compound	space group	system	theory	remark	result	measured
Zr3Co8In intermetallic	P3m1, trigonal	ferromagnetic order	MS0	doubtful: it includes the strain energy of another functional's geometry	formation energy per atom -0.37 eV per atom	-
Zr2Co2Ni	Immm	+1.6% biaxial strain in the (001) plane	TM	-	DOS near E_F (about ±0.2 eV) 1.139 states/eV per atom	-
As3 In4 Na4 P1	P1, triclinic	-	r2SCAN	-	mean atomic volume 26.5 Å^3/atom	-
Hf3Ga2 intermetallic	P4/mbm, tetragonal	+3% biaxial strain parallel to (001)	optB88-vdW	-	DOS near E_F (about ±0.2 eV) 0.951 states/eV per atom	-
chromium boride (Cr2B)	I4/mcm, tetragonal	-	LDA	-	reflectance at 589 nm 60.09 %; n(589 nm) 3.725; absorption index k at 589 nm 3.874; n(193 nm) 1.328; absorption index k at 193 nm 2.378	-
Ta7Cr6 intermetallic	R-3m, rhombohedral	-	PBEsol	-	mean atomic volume 14.9 Å^3/atom	-
Gd2S3-type Y2O3	-	-	HSE06	-	calculated energy band gap 4.29 eV	Y2O3 (cubic, Ia-3): band gap = 5.6 eV
calcium iridium indium oxide (Ca2IrInO6)	C2/m, monoclinic	-	MACE-MPA-0 (machine-learned potential)	-	bulk elastic modulus 135 GPa	-
Sr10N4SeS3	P1	-	TM	-	orientationally averaged effective hole mass (harmonic average) 2.121 m₀	-
Br1 Cl1 F1 H3 Sn1	Pnma, orthorhombic	-	r2SCAN+rVV10	-	orientationally averaged effective hole mass (harmonic average) 2.889 m₀	-
LaPdAl5 intermetallic	P4/mmm, tetragonal	-	r2SCAN	without LO-TO splitting	highest-frequency Γ mode without LO–TO splitting 332 cm^-1	-
InAl5P2As4	P3m1	-1.5% biaxial strain in the (0001) plane, other dimensions held	r2SCAN	-	average electron effective mass 0.33 m₀	-